First-principles data

LaAl2Si2 (P-3m1) by Meep, on r2SCAN → dense-line contrast of the mask 91.6 %, mask-induced best-focus difference between two pitches 14.6 nm
Sr2CoScAsO3 (P4/nmm) by Meep, on r2SCAN → dense-line contrast of the mask 100 %, mask-induced best-focus difference between two pitches 10.7 nm